Task: estimate the LDA (VWN) result for trigonal Nb6C5P in P-31m.
Answer: density of states N(E) averaged over approximately EF ± 0.4 eV 0.485 states/eV per atom